rutile SnO2 [P42/mnm], H on O's site, charge +1 / DFT (PBEsol) (remark: rough, as a distortion around the defect is nearly unstable) / H–Sn stretching force constant for the 2 nearest Sn neighbors: -0.4 eV/Å² / H–Sn stretching force constant for the 3rd nearest Sn atom: -0.8 eV/Å² / k_stretch(H–O) for the nearest O: 2.2 eV/Å²